Simulation summary

the In4GaP4Sb(100) surface (Imm2, No. 44) (6.3 Å thick film) was studied in SevenNet-0 (machine-learned potential), where its surface energy per unit area equals 0.45 J/m^2.
Within BEEF-vdW, the (10-10) surface of Sc4RuZnGa2 (R-3m) (6.7 Å film) (remark: doubtful: it includes the strain energy of another functional's geometry) is found to have a surface energy per unit area of 1.53 J/m^2.
the hafnium diantimonide(101) surface (I4/mcm, No. 140) (11.3 Å thick film) was studied in PET-OMat-S (machine-learned potential), where its surface energy per unit area equals 0.88 J/m^2.
the RhPt5Pd4(110) surface (P4/mmm, No. 123) (5.8 Å thick film) was studied in hybrid DFT (HSE06) (remark: doubtful: it includes the strain energy of another functional's geometry), where its surface energy per unit area equals 1.88 J/m^2.
Within WC, the (100) surface of MgAg2GeTe4 (I-42m) (9.5 Å film) (remark: doubtful: it includes the strain energy of another functional's geometry) is found to have a surface energy per unit area of 0.61 J/m^2.
the W2Al5(100) surface (P4/mbm, No. 127) (18.2 Å thick film) was studied in vdW-DF-cx (remark: doubtful: it includes the strain energy of another functional's geometry), where its surface energy per unit area equals 2.47 J/m^2.
the YRhAu2(100) surface (I4/mmm, No. 139) (4.0 Å thick film) was studied in hybrid DFT (HSE06) (remark: doubtful: it includes the strain energy of another functional's geometry), where its surface energy per unit area equals 1.39 J/m^2.
Within optB86b-vdW, the (001) surface of InNbO4 (P2/c) (5.1 Å film) (remark: doubtful: it includes the strain energy of another functional's geometry) is found to have a surface energy per unit area of 1.35 J/m^2.
The (100) surface of CaRuIrSi2 (I-4m2) (6.2 Å film) was studied in PET-OMat-S (machine-learned potential), where its surface energy per unit area equals 1.88 J/m^2.
the RbGeF2Cl(010) surface (P2_1/m, No. 11) (12.0 Å thick film) was studied in PET-MAD-S 1.6 (machine-learned potential), where its surface energy per unit area equals 0.17 J/m^2.
The (101) surface of MgS (P42/mnm) (10.5 Å film) was studied in hybrid DFT (HSE06), where its surface energy per unit area equals 0.63 J/m^2.
the CsHS2O7(001) surface (P-1, No. 2) (8.6 Å thick film) was studied in HISS+SOC (remark: doubtful: it includes the strain energy of another functional's geometry), where its surface energy per unit area equals 0.13 J/m^2.
the Ba3Y2O6(101) surface (I4/mmm, No. 139) (8.5 Å thick film) was studied in DFT (LDA) (remark: doubtful: it includes the strain energy of another functional's geometry), where its surface energy per unit area equals 0.85 J/m^2.
the Ni5As(110) surface (C2/m, No. 12) (12.2 Å thick film) was studied in LDA (VWN) (remark: doubtful: it includes the strain energy of another functional's geometry), where its surface energy per unit area equals 2.04 J/m^2.
the Y2IrIn(110) surface (P4/mmm, No. 123) (9.7 Å thick film) was studied in DFT (r2SCAN), where its surface energy per unit area equals 1.07 J/m^2.
Within hybrid DFT (HSE06), the Ir3CoSi2(110) surface (Pmc2_1, No. 26) (3.5 Å thick film) (remark: doubtful: it includes the strain energy of another functional's geometry) is found to have a surface energy per unit area of 2.38 J/m^2.
The (110) surface of CeSi2 (I41/amd) (8.6 Å film) was studied in DFT (r2SCAN), where its surface energy per unit area equals 1.00 J/m^2.
Within DFT-PBEsol, the (11-20) surface of AlB2-type BaGa2 (P6/mmm) (8.7 Å film) is found to have a surface energy per unit area of 0.86 J/m^2.
The (100) surface of CoNi (Pnma) (8.5 Å film) was studied in PET-OMat-S (machine-learned potential), where its surface energy per unit area equals 2.23 J/m^2.
the Ru3Rh2CoAl6(001) surface (Immm, No. 71) (18.8 Å thick film) was studied in HSE03 (remark: doubtful: it includes the strain energy of another functional's geometry), where its surface energy per unit area equals 2.39 J/m^2.
The (001) surface of Ta2Mo9 (P-1) (13.6 Å film) was studied in r²SCAN+SOC (remark: doubtful: it includes the strain energy of another functional's geometry), where its surface energy per unit area equals 3.61 J/m^2.
Within MACE-MPA-0 (machine-learned potential), the NiCu5(010) surface (Amm2, No. 38) (6.3 Å thick film) is found to have a surface energy per unit area of 1.62 J/m^2.
the ordered InP0.8Sb0.2(010) surface (Cm, No. 8) (6.4 Å thick film) was studied in SevenNet-0 (machine-learned potential), where its surface energy per unit area equals 0.43 J/m^2.
the LaNiAu2(010) surface (Cmcm, No. 63) (14.6 Å thick film) was studied in vdW-DF3-opt2 (remark: doubtful: it includes the strain energy of another functional's geometry), where its surface energy per unit area equals 1.26 J/m^2.